First-principles data

C14H10N4O4 in P-1, -2.4% uniaxial strain along [100], other dimensions held | HSE06+D3(BJ) | theoretical E_gap 4.2 eV
Ca5Bi2O2 in P4/mmm, No. 123 | HSE06 | theoretical E_gap 1.4 eV
MoRu3Ni2 in Amm2, +2% uniaxial strain along [100] | HISS | theoretical E_gap 0.0 eV
Ba2AuAg3Ge4 in P-4m2, No. 115, pressure: 6 GPa | LDA | theoretical E_gap 0.0 eV
C22H8NiO6S12 in P21/c, at 3 GPa | r2SCAN+D3(BJ) | theoretical E_gap 0.6 eV
Lu2Br5 in P2_1/m, No. 11, +3% strain along [010], no Poisson relaxation | rVV10 | theoretical E_gap 0.0 eV
rock-salt terbium monotelluride, +2% (110) biaxial strain, out-of-plane dimension fixed | HSE06 | theoretical E_gap 0.0 eV
Al4SiO8 in C2/m, No. 12 | HSE06 | theoretical E_gap 6.6 eV; vs measured: Al4SiO8 (mullite, Pbam): band gap = 7.7 eV (single crystal, electron energy loss)
phosphoryl bromide in Aem2, No. 39 | HSE06+D3 | theoretical E_gap 4.6 eV
FeRh4AuGa2 in P4/mmm, No. 123, under biaxial strain of +1.5% in the (001) plane | HSE06 | theoretical E_gap 0.0 eV
UFeGa in P-62m, No. 189, uniaxially strained by +2.4% along [0001] | PBEsol | theoretical E_gap 0.0 eV
YNbSe4 in C2/c, No. 15, under biaxial strain of +2.25% in the (100) plane | HSE06 | theoretical E_gap 0.6 eV
calcium squarate in I4_1/amd, No. 141 | HSE06 | theoretical E_gap 5.5 eV
C3IN in P2_1/m, No. 11, same cell size and shape as C3BrN | HSE06+D3 | theoretical E_gap 4.1 eV
beta-Li3N in P63/mmc | HSE06 | theoretical E_gap 2.3 eV; vs measured: Li3N (P6/mmm): band gap = 2.2 eV (300 K)
CsErS2 in P63/mmc | HSE06 (remark: not the ground state) | theoretical E_gap 0.0 eV